Simulation summary

Within DFT (r2SCAN), diffusion of the pair of substitutional Co and a vacancy on Al sites along the Σ3 (111)[1-10] symmetric tilt grain boundary in CsCl-type IrAl (remark: not checked against measurements; the defect probably lies lower away from the boundary; its electronic state is unsure) is found to have a segregation energy relative to the same defect in bulk IrAl (negative = favourable) of 2.28 eV.